Computed values

We ran r2SCAN+rVV10 on one N2 molecule in Hf2Si2O5N2 glass (most favorable site in one cell, center to nearest glass atom 2.4 Å before insertion, shortest contact after insertion 2.51 Å for N–Hf, no thermal motion) (remark: a learned potential made the glass) and found that its harmonic wavenumber of the guest with the glass held still (highest mode) is 2470 cm-1, its harmonic wavenumber of the guest with the glass held still (2nd highest mode) is 300 cm-1, its harmonic wavenumber of the guest with the glass held still (3rd highest mode) is 260 cm-1, its harmonic wavenumber of the guest with the glass held still (4th highest mode) is 200 cm-1, its harmonic wavenumber of the guest with the glass held still (5th highest mode) is 160 cm-1 and its harmonic wavenumber of the guest with the glass held still (6th highest mode) is 120 cm-1.
We ran rev-vdW-DF2 on the band of the Si-O stretch of O bonded to Ga and Si (mixed with the Ga-O stretch of O bonded to Ga and Si; one mode per cell) at the reacting site before the step Ga-O-H* + HfCl4 → Ga-O-HfCl3* + HCl (earlier: GaMe3 binds at O-H and loses Me as CH4, then H2O replaces the grafted group's Me with OH, releasing CH4 (twice)) on α-cristobalite SiO2(101) with a single-silanol density of 4.9 nm⁻² (in-plane cell area of 1.6 nm²) (remark: not checked against measurements) and found that its infrared intensity (per cell, field normal to the surface) is 160 km/mol.
When Mg diffusing by the vacancy mechanism in MoN (Pnma) (Mo-site substitution plus Mo vacancy, b < c < a cell convention) is calculated with RPBE on r2SCAN geometries (remark: not checked against measurements; the perfect host can distort, which makes this less sure; a structure wasn't relaxed in its final electronic state), the solute-vacancy binding energy (positive if they attract) is 0.36 eV.
We ran RPBE//rev-vdW-DF2 on CH3CH(CH)N(ads) on CoSi2(110) with Co/Si termination (remark: the same calculation in rev-vdW-DF2 missed its lab check) and found that its formation energy (against CH4(g), NH3(g) and H2(g)) is 3.45 eV.
We ran DD-r2SCAN on vanadium (V, which isn't a vacancy) on Si's site next to a vacancy of C in 4H-SiC (P63mc) (on the hexagonal site of C and the hexagonal site of Si, net spin 1 μB at charge +2 and 2 μB at charge +1, in a metastable form at charge +2) (remark: such values missed their lab check) and found that its vertical emission energy if radiative (electron capture at charge +2) is 2.94 eV and its vertical photoionization energy (hole release from charge +2) is 0.57 eV.
When a defect pair of antisite Zn on the Ga sublattice and Si at the Ga position (Zn_Ga–Si_Ga) in ZnGaInO4 (P2/m) (ordered cations, spin moment of 1 μB in the +1 charge state and 0 μB in the 0 charge state) is calculated with HSE06 (remark: from an extrapolated curve; such values missed their lab check), the relaxation energy (charge +1, from the geometry of charge 0) is 0.66 eV and the Huang Rhys factor (charge +1, from the geometry of charge 0) is 20.
When a Ga atom (with a share of the trapped electrons; neighbours O at 1.84, 1.88 and 1.94 Å; nearest metal In at 2.90 Å; 1.72 Å from the defect) at an O vacancy (charge 0; the missing O was bonded to 3 In and 1 Ga; nearest metals Ga at 1.7 Å, In at 1.9 Å, In at 2.4 Å, In at 2.9 Å and In at 3.5 Å) in amorphous mixed oxide of indium, gallium and zinc in the atomic proportions 10:1:1 is calculated with r2SCAN (remark: a learned potential made the glass), the gain of s electrons in the atom's sphere (relative to the same atom without the defect) is 0.08.
We ran PBEsol on HSE06 geometries on a defect pair of the O vacancy and F at the O position (V_O–F_O) in zircon (ZrSiO4) (charge 0, spin 1/2, about Cs symmetry, nucleus: F with 2 Zr at 2.09 to 2.28 Å and 1 Si at 2.33 Å, part of the defect, 2.33 Å from the atom with the most spin) (remark: this charge is never the stable one; in a test radical the isotropic part was over 25% off the all-electron value) and found that its isotropic ¹⁹F hyperfine coupling a is 347 MHz and its axial ¹⁹F hyperfine coupling b (A∥ = a + 2b) is 43.7 MHz.
We ran r2SCAN+rVV10 on the reaction O-H* + SiHMe(OEt)2 → O-SiHMe(OEt)* + EtOH (first ligand exchange) on hydroxylated α-Al2O3(0001) surface bearing 15.3 bridging OH per nm² (in-plane supercell area of 1.37 nm²) (remark: charges from the smooth valence density) and found that its Bader charge of the reacting Si atom at the transition state is 3.03 e.
We ran r2SCAN molecular dynamics on the recoil ejection of O from the surface of fluorinated m-HfO2 (001) bearing 7.6 bridge-bonded F per nm² (θ = 50° from the outward normal, φ random over open azimuths, O with 2 O-Hf surface bonds sitting 0.21 Å beneath the highest atom, ER = 16.74 eV, 1.06 nm² cell, T = 0 K, one trajectory) and found that its gain in potential energy (at 5.84 fs) is 2.17 eV, its gain in potential energy (at 12.24 fs) is 4.87 eV, its gain in potential energy (at 20.28 fs) is 7.14 eV, its gain in potential energy (at 32.16 fs) is 9.20 eV, its gain in potential energy (at 47.57 fs) is 10.25 eV and its gain in potential energy (at 63.66 fs) is 10.37 eV.
When an interstitial H atom (H_i) in InP (charge 0, spin 1/2, about C3v symmetry, nucleus: P with 4 In at 2.55 to 2.58 Å, 2.58 Å from the atom with the most spin, mean of 3 alike) is calculated with HSE06 (remark: this charge is never the stable one), the net spin on the atom (in its Voronoi cell) is 0.067 electrons, the net s spin on the atom (in its PAW sphere) is 0.008 electrons, the net p spin on the atom (in its PAW sphere) is 0.029 electrons and the net d spin on the atom (in its PAW sphere) is 0.002 electrons.
When a defect pair of an interstitial Li atom and Li at the Ga position (Li_i–Li_Ga) in β-Ga2O3 (charge 0, spin 1/2, on the Ga site with 4 O at a mean 1.84 Å, about C1 symmetry, nucleus: Ga with 6 O at 1.93 to 2.06 Å, 2.0 Å from the atom with the most spin) is calculated with PBEsol on HSE06 geometries (remark: a lower, rearranged state exists), the quadrupole coupling eQVzz/h of ⁶⁹Ga is 12.0 MHz and the net spin on the atom (in its Voronoi cell) is -0.005 electrons.
When an O atom (bonded to 2 In, 1 Ga and 1 Zn; 3.35 Å from the defect) at an O vacancy holding one H (charge -1; as H on metal; the missing O was bonded to 2 In and 2 Zn; nearest metals Zn at 1.7 Å, In at 1.8 Å, Zn at 2.0 Å, In at 2.4 Å and In at 3.5 Å) in amorphous In-Ga-Zn oxide (In:Ga:Zn = 2:1:3) is calculated with LAK on r2SCAN geometries (remark: such values missed their lab check; a learned potential made the glass; it may ionize in a larger cell; metals trap two of the electrons, and in HSE06 such forms are almost never as stable as charge +1), the quadrupole coupling C_Q of ¹⁷O is 3.10 MHz.
We ran harmonic transition-state theory on RPBE//rev-vdW-DF2 on the reaction CH3OH* → CH2OH* + H* on Rh(111) precovered with 3.0 PF3 per nm² (1.01 nm² cell) (remark: any barrier to entering the layer is left out) and found that its log10 of the reaction probability per collision from the gas (300 °C, if the layer doesn't block it) is -10.6.
When a free-standing (11-20) nanofilm (thickness 0.68 nm) of Ru (P63/mmc) (5 layers of atoms, upper face decorated with ordered oxygen adatoms (5 nm⁻²), J ∥ [0001], T = 300 K) is calculated with PBEsol on rescaled r2SCAN geometries (remark: not checked against measurements; functionals differ widely on its moments), the ballistic conductance per width is 8.36 G₀/nm, the ballistic conductance per cross-sectional area is 0.962 ×10¹⁵ S/m², the ratio to the bulk's ballistic conductance per area is 0.568, the ratio to the bulk's conductivity (at the same constant relaxation time) is 0.172 and the ratio to the clean film's ballistic conductance (along the same crystal direction) is 0.673.
We ran RPBE on Ta-doped Σ13 (510)[001] symmetric tilt grain boundary in fcc Cu (area per solute atom of 0.98 nm²) (remark: the same calculation in r2SCAN missed its lab check) and found that its segregation energy from a substitutional site in bulk Cu (negative if bound) (most stable site) is -0.78 eV.
When Hf(NEtMe)4 adsorbed on hydroxylated rutile SnO2(110), with 4.7 terminal OH and 4.7 bridging OH per nm² (adsorbed as the whole molecule, 0.58 per square nanometre) is calculated with rev-vdW-DF2//r2SCAN+rVV10 (remark: not checked against measurements; the gap nearly closes, so it's sensitive to the cell and method; depends on the slab's thickness; at best metastable, as a reacted form is lower in r2SCAN+rVV10), the adsorption energy (negative if bound) is -1.33 eV.
When V_Ga near the Si3N4/Al0.25Ga0.75N interface on the polar faces of Al0.25Ga0.75N (site 0.7 Å inside Al0.25Ga0.75N from interface 1, where the metal face (0001) of Al0.25Ga0.75N meets Si3N4, with 4 N nearest neighbours) is calculated with HISS (remark: one site in one model; shallow levels aren't counted; includes a wider rearrangement of the stack), the stable charge with the Fermi level at the VBM of Al0.25Ga0.75N is 4 e and the stable charge with the Fermi level at the CBM of Al0.25Ga0.75N is -3 e.
When the gas-phase proton-transfer reaction Al(CH3)2Cl + PH3 → Al(CH3)(PH2)Cl + CH4 is calculated with CCSD(T)//ωB97X-D3(BJ) (remark: the same calculation in ωB97M-V missed its lab check on activation energies), the activation enthalpy at 298 K (from separated reactants, singlet path) is 102.7 kJ/mol.
When a Zn atom (neighbours O at 1.94, 1.97, 2.01 and 2.17 Å; H at 1.85 Å; nearest metal Zn at 2.91 Å; 1.85 Å from the defect) at an O vacancy with one H 2.6 Å away (charge -1; as H on metal; the missing O was bonded to 1 In, 1 Ga and 2 Zn; the metals nearest to the vacant site are Ga at 1.6 Å, In at 1.7 Å, Zn at 2.2 Å, Zn at 2.3 Å and Zn at 3.6 Å) in amorphous mixed oxide of indium, gallium and zinc in the atomic proportions 2:1:1 is calculated with HSE06 on r2SCAN geometries (remark: such values missed their lab check; a learned potential made the glass; metals trap two of the electrons, and in HSE06 such forms are almost never as stable as charge +1), the quadrupole coupling C_Q of ⁶⁷Zn is 20.9 MHz and the field-gradient asymmetry η is 0.81.
When a shorted FeCAP made of (001)-oriented Pca21 Hf0.5Zr0.5O2 and Mo(110) electrodes (t = 8 cation layers, ordered alloy, εxx = εyy = -2%, bcc Mo strained to film, monodomain, abrupt interfaces, P = 0 for cubic fluorite) is calculated with r2SCAN+rVV10 (remark: this method missed its lab check; includes any change in the interface's bonding), the change in the electron barrier on polarization switching (pointing away from the electrode minus toward it) is -0.26 eV and the effective screening length is -0.018 Å.
When an O atom (bonded to 1 In and 3 Zn; 2.73 Å from the defect) at two interstitial H from a split H2 (charge 0; as one H on metal and a hydroxyl; the metals nearest to either H are Zn at 1.7 Å, Zn at 1.8 Å, In at 2.7 Å, Zn at 2.7 Å and Zn at 2.7 Å) in amorphous mixed oxide of indium, gallium and zinc in the atomic proportions 5:1:6 is calculated with r2SCAN (remark: such values missed their lab check; a learned potential made the glass), the quadrupole coupling C_Q of ¹⁷O is -2.56 MHz and the field-gradient asymmetry η is 0.81.
When a Ta monomer on Al(110) is calculated with PBEsol (remark: the same calculation in r2SCAN+rVV10 missed its lab check on metal adatoms; the adatom is metastable, as it's lower once it enters or rearranges the surface), the adsorption energy from the free atom (negative if bound) is -6.895 eV.
When an In atom (bonded to 6 O; 3.02 Å from the defect) at interstitial H (charge +1; as a hydroxyl; nearest metals Ga at 2.4 Å, In at 2.6 Å, In at 2.7 Å, In at 3.0 Å and Ga at 3.1 Å) in amorphous In-Ga oxide (In:Ga = 1:2) is calculated with LAK on r2SCAN geometries (remark: such values missed their lab check, which had only other elements; a learned potential made the glass), the quadrupole coupling C_Q of ¹¹⁵In is 281 MHz.